First-principles data

r2SCAN meta-GGA predicts that B3MgPt6 [Cm] has a ρλ along the worst axis of 37.9 ×10⁻¹⁶ Ω m².

r2SCAN+rVV10 predicts that C15H11Br2N3Zn [C2/c] has an energy offset between the first and second valence bands of 0.00 eV.

r2SCAN meta-GGA predicts that Sc2Zn7 [Cmcm] has an E_f of -0.3 eV atom⁻¹.

r2SCAN meta-GGA gives MgPdAl3 [Pnma] a 400–700 nm absorption cross section per volume of a sphere in water in the small-particle limit of 11 μm²/μm³ and a 700–1350 nm absorption cross section per volume of a sphere in water in the small-particle limit of 3.2 μm²/μm³.

r2SCAN meta-GGA predicts that C12F18InK3O12 [P-3] has a slope of Eg versus pressure of -87.5 meV/GPa, a calculated band-gap deformation potential dE_g/d ln V of 0.91 eV, a calculated rate of change of the minimum vertical gap with the natural logarithm of volume of 0.91 eV and a bulk modulus of elasticity of 10.4 GPa.

r2SCAN meta-GGA gives Sc3SnO [P4/mbm] a 3d orbital population per Sc atom (occupied states) of 1.9, a normalized first moment of the occupied Sc 3d projected density of states about EF of -2.08 eV, a 5s orbital population per Sn atom (occupied states) of 1.4, a normalized first moment of the occupied Sn 5s projected density of states about EF of -8.30 eV, a 5p orbital population per Sn atom (occupied states) of 3.4 and a normalized first moment of the occupied Sn 5p projected density of states about EF of -2.92 eV.

HSE06 hybrid DFT gives Bi2FeIrO8 [Cmmm] a magnitude of the largest Fe magnetic moment within atomic spheres of 3.99 μ_B, a magnitude of the largest Ir magnetic moment within atomic spheres of 0.51 μ_B and a magnitude of the largest O magnetic moment within atomic spheres of 0.10 μ_B.

HSE06 hybrid DFT gives HISr [P4/nmm] a calculated Eg of 4.1 eV.